Computed values

- bare NiSi(010), in the setting Pnma, whose b is the shortest axis, C atom (bonded to H, 2 C and Ru, and to Ni of the surface) of intact adsorbed RuCp2, coverage 0.89 per nm²: r²SCAN+rVV10 (remark: the thin slab distorts; the surface is metastable, as it has a lower form; partly dissociated, with a bond stretched by over 18%) length of the C–H bond 1.14 Å, shortest C-C bond distance 1.40 Å, d_max(C–C) 1.50 Å, length of the C–Ru bond 2.32 Å, bond length between adsorbate C and surface Ni 2.31 Å, height above the topmost non-hydrogen atom of the adsorbate-free surface 1.8 Å
- α-cristobalite SiO2(101) with 4.9 Q³ silanols/nm², C atom (in a molecule with no bond to the surface; bonded to 2 H, N and C; one of 2 alike) of intact adsorbed ethylenediamine, adsorbed at an areal density of 0.61/nm²: r²SCAN+rVV10 length of the C–H bond 1.09 Å, length of the C–N bond 1.47 Å, carbon–carbon bond length 1.53 Å, height above the topmost non-hydrogen atom of the adsorbate-free surface 2.5 Å
- adsorbate-free β-Si3N4(0001), C atom (in C6H14NSi; bonded to 3 H and C; one of 2 alike) of reacted SiH3(NiPr2) (split into C6H14NSi (on N and Si), H (on Si) and 2 × H (on N)), adsorbed at an areal density of 0.67/nm²: r²SCAN+rVV10 (remark: the surface is metastable, as it has a lower form; other products may be lower) length of the C–H bond 1.09 Å, carbon–carbon bond length 1.53 Å, height above the topmost non-hydrogen atom of the adsorbate-free surface 3.8 Å
- adsorbate-free Ge(100) with buckled Ge-Ge dimers in a p(2×2) arrangement, C atom (bonded to H and 2 C; one of 4 alike) of intact adsorbed benzotriazole, adsorbed at an areal density of 0.78/nm²: r²SCAN+rVV10 length of the C–H bond 1.08 Å, shortest C-C bond distance 1.38 Å, d_max(C–C) 1.40 Å, height above the topmost non-hydrogen atom of the adsorbate-free surface 2.8 Å
- hydroxylated (0001) surface of wurtzite ZnO with 5.6 bridging OH groups per nm², C atom (in CH3In; bonded to 3 H and In) of the adsorbed product of the step O-H* + O-InMe2* → (O)2InMe* + CH4 (earlier: InMe3 binds at O-H and loses Me as CH4), adsorbed at an areal density of 0.92/nm²: r²SCAN+rVV10 (remark: the slab has an unscreened polarization field; the product may have lower forms) length of the C–H bond 1.09 Å, length of the C–In bond 2.15 Å, height above the topmost non-hydrogen atom of the adsorbate-free surface 3.4 Å
- amorphous Al2O3 with 7.2 OH per nm², C atom (bonded to H and 2 C; one of 5 alike) of intact adsorbed SiPh(OMe)3, coverage 0.45 per nm²: r²SCAN+rVV10 (remark: one small patch, and a learned potential made the glass; the surface is metastable, as it has a lower form) length of the C–H bond 1.08 Å, carbon–carbon bond length 1.39 Å, height above the topmost non-hydrogen atom of the adsorbate-free surface 2.7 Å
- Pt(111), with a quarter layer of O in fcc hollows (2×2), C atom (in C5H4N; bonded to H and 2 C; 3.1 Å above the adsorbate-free surface's top heavy atom; one of 2 alike) of reacted pyridine (split into C5H4N (on O and Pt) and H (on Pt)), coverage 0.94 per nm²: r²SCAN+rVV10 (remark: other products may be lower) length of the C–H bond 1.08 Å, shortest C-C bond distance 1.37 Å, d_max(C–C) 1.40 Å
- pristine GaN(10-10), C atom (bonded to H and 2 C, and to Ga of the surface) of intact adsorbed acetylacetone (enol), adsorbed at an areal density of 1.01/nm²: r²SCAN+rVV10 (remark: at best metastable, as a reacted form is lower) length of the C–H bond 1.09 Å, shortest C-C bond distance 1.42 Å, d_max(C–C) 1.58 Å, bond length between adsorbate C and surface Ga 2.08 Å, height above the topmost non-hydrogen atom of the adsorbate-free surface 1.9 Å
- adsorbate-free cubic-phase TaN(100) with structural distortion, C atom (bonded to 3 H and C; one of 6 alike) of intact adsorbed W(NtBu)2(NMe2)2, adsorbed at an areal density of 0.65/nm²: r²SCAN+rVV10 (remark: the thin slab distorts; the surface is metastable, as it has a lower form; at best metastable, as a reacted form is lower; a bond of the surface opens) length of the C–H bond 1.09 Å, carbon–carbon bond length 1.54 Å, height above the topmost non-hydrogen atom of the adsorbate-free surface 5.8 Å
- Ru(0001), with a full layer of H in fcc hollows, C atom (bonded to 2 H, N and C; one of 2 alike) of intact adsorbed SiH3(NEt2), coverage 0.99 per nm²: r²SCAN+rVV10 length of the C–H bond 1.09 Å, length of the C–N bond 1.47 Å, carbon–carbon bond length 1.52 Å, height above the topmost non-hydrogen atom of the adsorbate-free surface 3.5 Å
- clean Al(111), C atom (bonded to 3 H and C; one of 2 alike) of intact adsorbed AlMe2(OiPr), adsorbed at an areal density of 0.91/nm²: r²SCAN+rVV10 length of the C–H bond 1.09 Å, carbon–carbon bond length 1.51 Å, height above the topmost non-hydrogen atom of the adsorbate-free surface 3.9 Å
- Si0.5Ge0.5(100)-p(2×2) (clean, asymmetric-dimer model), C atom (in C8H13Pt; bonded to H and 2 C; C-C 1.37 to 1.42 Å) of reacted Pt(MeCp)Me3 (split into C8H13Pt (on Ge and Si) and CH3 (on Si)), adsorbed at an areal density of 0.82/nm²: r²SCAN+rVV10 (remark: one random arrangement of the alloy; other products may be lower) length of the C–H bond 1.08 Å, height above the topmost non-hydrogen atom of the adsorbate-free surface 3.2 Å
- bare monoclinic HfO2(001), C atom (bonded to 3 H and Si; one of 3 alike) of intact adsorbed SiMe3Cl, coverage 0.95 per nm²: r²SCAN+rVV10 (remark: the surface is metastable, as it has a lower form; at best metastable, as a reacted form is lower; a bond of the surface opens) length of the C–H bond 1.09 Å, length of the C–Si bond 1.85 Å, height above the topmost non-hydrogen atom of the adsorbate-free surface 3.3 Å
- clean Ta(110), C atom (in C6H14NSi; bonded to H, N and 2 C; one of 2 alike) of reacted SiH3(NiPr2) (split into C6H14NSi (on Ta) and 3 × H (on Ta)), adsorbed at an areal density of 0.81/nm²: r²SCAN+rVV10 (remark: other products may be lower) length of the C–H bond 1.10 Å, length of the C–N bond 1.48 Å, carbon–carbon bond length 1.52 Å, height above the topmost non-hydrogen atom of the adsorbate-free surface 4.0 Å
- (111)-oriented bixbyite In2O3 with a bare surface, C atom (bonded to H, 2 C and Hf; one of 5 alike) of intact adsorbed HfCp(NMe2)3, adsorbed at an areal density of 0.56/nm²: r²SCAN+rVV10 (remark: at best metastable, as a reacted form is lower) length of the C–H bond 1.08 Å, shortest C-C bond distance 1.40 Å, d_max(C–C) 1.41 Å, length of the C–Hf bond 2.60 Å, height above the topmost non-hydrogen atom of the adsorbate-free surface 4.4 Å
- clean Cu(110), C atom (in C2H6N; bonded to 3 H and N; one of 2 alike) of the adsorbed product of the step SiMe3(NMe2) → SiMe3* + NMe2*, adsorbed at an areal density of 0.93/nm²: r²SCAN+rVV10 (remark: the product may have lower forms) length of the C–H bond 1.10 Å, length of the C–N bond 1.46 Å, height above the topmost non-hydrogen atom of the adsorbate-free surface 2.5 Å
- (001)-oriented monoclinic ZrO2 after surface hydroxylation (7.5 × 10¹⁴ OH/cm² in bridging sites), C atom (in C9H21O3Ti; bonded to 3 H and C; one of 6 alike) of the adsorbed product of the step O-H* + Ti(OiPr)4 → O-Ti(OiPr)3* + iPrOH, adsorbed at an areal density of 0.93/nm²: r²SCAN+rVV10 (remark: the product may have lower forms) length of the C–H bond 1.09 Å, carbon–carbon bond length 1.52 Å, height above the topmost non-hydrogen atom of the adsorbate-free surface 2.5 Å
- pristine In0.5Ga0.5As(110), C atom (bonded to 3 H and Si; one of 2 alike) of intact adsorbed SiMe2(NMe2)2, adsorbed at an areal density of 0.69/nm²: r²SCAN+rVV10 (remark: the alloy is an ordered stand-in) length of the C–H bond 1.09 Å, length of the C–Si bond 1.86 Å, height above the topmost non-hydrogen atom of the adsorbate-free surface 3.4 Å
- bare Si(100), with buckled dimers (p(2×2)), C atom (in C5H5; bonded to H and 2 C; C-C 1.42 Å) of the adsorbed product of the step MgCp2 → Mg(C5H5)* + C5H5*, coverage 0.85 per nm²: r²SCAN+rVV10 (remark: the product may have lower forms) length of the C–H bond 1.08 Å, height above the topmost non-hydrogen atom of the adsorbate-free surface 1.8 Å
- amorphous Ta2O5 with 4.7 OH per nm², C atom (in C6H16HfN2; bonded to 3 H and C; one of 2 alike) of the adsorbed product of the step O-H* + O-Hf(NEtMe)3* → (O)2Hf(NEtMe)2* + HNEtMe (earlier: Hf(NEtMe)4 binds at O-H and loses NEtMe as HNEtMe), coverage 0.79 per nm²: r²SCAN+rVV10 (remark: one small patch, and a learned potential made the glass; the surface is metastable, as it has a lower form; the product may have lower forms) length of the C–H bond 1.09 Å, carbon–carbon bond length 1.52 Å, height above the topmost non-hydrogen atom of the adsorbate-free surface 0.5 Å
- OH-terminated MgO(111) with a bridging OH density of 13.1 nm⁻², C atom (in C5H5MgO3; bonded to H and 2 C; C-C 1.36 to 1.46 Å) of the adsorbed product of the step O-Mg(C5H5)* + O3 → O-Mg(C5H5O3)* (earlier: MgCp2 binds at O-H and loses Cp as CpH), adsorbed at an areal density of 1.09/nm²: r²SCAN+rVV10 (remark: the product may have lower forms) length of the C–H bond 1.09 Å, height above the topmost non-hydrogen atom of the adsorbate-free surface 3.3 Å
- 0.25 ML O(fcc)/Ir(111)-(2×2), C atom (bonded to H, 2 C and Ir; one of 7 alike) of intact adsorbed (1,5-cyclooctadiene)(ethylcyclopentadienyl)iridium, adsorbed at an areal density of 0.98/nm²: r²SCAN+rVV10 length of the C–H bond 1.09 Å, shortest C-C bond distance 1.43 Å, d_max(C–C) 1.51 Å, length of the C–Ir bond 2.13 Å, height above the topmost non-hydrogen atom of the adsorbate-free surface 4.2 Å
- half-monolayer (2×1) phase of O in triply coordinated sites on W(110), C atom (in C2H5S; bonded to 2 H, C and S) of reacted EtSH (split into C2H5S (on W) and H (on W)), adsorbed at an areal density of 0.88/nm²: r²SCAN+rVV10 (remark: other products may be lower) length of the C–H bond 1.09 Å, carbon–carbon bond length 1.51 Å, length of the C–S bond 1.86 Å, height above the topmost non-hydrogen atom of the adsorbate-free surface 2.4 Å
- bare GaAs(110), C atom (bonded to 3 H and C; one of 2 alike) of intact adsorbed iPrOH, coverage 0.74 per nm²: r²SCAN+rVV10 length of the C–H bond 1.09 Å, carbon–carbon bond length 1.51 Å, height above the topmost non-hydrogen atom of the adsorbate-free surface 3.2 Å